Calculated properties

trigonal SnGeTiO$_6$ (space group #149) / revPBE0 / wavenumber of the lowest-lying optical phonon at the Brillouin zone centre (negative if imaginary): 111.3 cm-1